DFT (r2SCAN) predicts that the sodium cadmium silicide Na2CdSi (P63/mmc) has a net magnetic moment μ of 0.00 μB/atom. DFT (r2SCAN) predicts that TaMnCo2B6 (Amm2) has a net magnetic moment μ of 0.00 μB/atom. DFT (r2SCAN) gives ThRu4Sb12 (Im-3) a net magnetic moment μ of 0.00 μB/atom. DFT (PBE) predicts that hexagonal B2Hf has a net magnetic moment μ of 0.00 μB/atom. r2SCAN+rVV10 predicts that imiterite Ag2HgS2 has a net magnetic moment μ of 0.00 μB/atom. hybrid DFT (HSE06) predicts that the radium lanthanum bismuth oxide Ra2LaBiO6 (I4/m) has a net magnetic moment μ of 0.00 μB/atom. hybrid DFT (HSE06) gives Ba2VSi2O7Br (P4bm) a net magnetic moment μ of 0.00 μB/atom. DFT (r2SCAN) gives the tantalum rhenium sulfide Ta3ReS6 (Pm) a net magnetic moment μ of 0.00 μB/atom. DFT (r2SCAN) predicts that the magnesium iron nickel germanide MgFe2Ni6Ge4 (P6/mmm) has a net magnetic moment μ of 0.00 μB/atom. HSEsol predicts that K2P3 (Fmmm) has a net magnetic moment μ of 0.00 μB/atom. r2SCAN+rVV10 gives CsCaI3 (P63/mmc) a net magnetic moment μ of 0.00 μB/atom. DFT (r2SCAN) gives the titanium ruthenium boride Ti6RuB2 (Cmmm) a net magnetic moment μ of 0.00 μB/atom. DFT (r2SCAN) gives the Lu-Np-Sc-Pt compound Lu2NpSc2Pt5 (Cmcm) a net magnetic moment μ of 0.00 μB/atom. r2SCAN+rVV10 gives the thallium lead telluride Tl2Pb6Te7 (Fm-3m) a net magnetic moment μ of 0.00 μB/atom. r2SCAN+rVV10 gives (H3O)UO2(PO4) (P21/c) a net magnetic moment μ of 0.00 μB/atom. hybrid DFT (HSE06) gives AlLiO4Si (I-4) a net magnetic moment μ of 0.00 μB/atom. DFT (r2SCAN) gives the potassium tin phosphide KSn2P2 (P63/mmc) a net magnetic moment μ of 0.00 μB/atom. DFT (r2SCAN) gives the barium lead uranium oxide Ba2PbUO6 (Fm-3m) a net magnetic moment μ of 0.00 μB/atom. r2SCAN+rVV10 gives the sodium copper zirconium sulfide Na2Cu2ZrS4 (C2/m) a net magnetic moment μ of 0.00 μB/atom. r2SCAN+D3 predicts that H6MgO6Si (R3) has a net magnetic moment μ of 0.00 μB/atom. r2SCAN+U gives the calcium cobalt fluoride CaCoF4 (I41/a) a net magnetic moment μ of 0.00 μB/atom. DFT (r2SCAN) gives Fe3SSe5 (P2/m) a net magnetic moment μ of 0.00 μB/atom. r2SCANh predicts that Li2MgS2 (P63mc) has a net magnetic moment μ of 0.00 μB/atom. r2SCAN+U gives the strontium manganese oxide SrMnO2 (P2/m) a net magnetic moment μ of 0.00 μB/atom. HSEsol predicts that the cesium thallium fluoride CsTl2F3 (Cmcm) has a net magnetic moment μ of 0.00 μB/atom. r2SCAN+rVV10 gives B4NaO8Sm (P21212) (remark: 4f moments left out) a net magnetic moment μ of 0.00 μB/atom. DFT (r2SCAN) predicts that K5P2STl (Imm2) has a net magnetic moment μ of 0.00 μB/atom. DFT (r2SCAN) predicts that clinobarylite (BaBe2O7Si2) has a net magnetic moment μ of 0.00 μB/atom. DFT (r2SCAN) predicts that the Zr-Cu-Be compound ZrCu2Be3 (P6/mmm) has a net magnetic moment μ of 0.00 μB/atom. r2SCAN+U predicts that FeF3 (Imma) has a net magnetic moment μ of 0.00 μB/atom. r2SCANh predicts that the rubidium bismuth tantalum oxide Rb2BiTaO6 (Fm-3m) has a net magnetic moment μ of 0.00 μB/atom. r2SCAN+D4 gives HgCH3Cl (P21/m) a net magnetic moment μ of 0.00 μB/atom.